{"compound": "atomic H adsorbed on fluorinated monoclinic ZrO2(-111), with 18.0 F per nm²", "system": "coverage 0.75 per nm²", "method": "r2SCAN+rVV10", "remark": "the surface is metastable, as it has a lower form; a bond of the surface opens", "shortest bond from adsorbate H to surface F [Å]": 1.01}
{"compound": "atomic H adsorbed on fluorinated wurtzite ZnO(0001), with 5.6 bridging F per nm²", "system": "adsorbate surface density 0.92 × 10¹⁸ m⁻²", "method": "r2SCAN+rVV10", "remark": "a self-trapped state could be lower; the gap nearly closes, so it's sensitive to the cell and method; the slab has an unscreened polarization field; a bond of the surface opens", "shortest bond from adsorbate H to surface F [Å]": 1.14}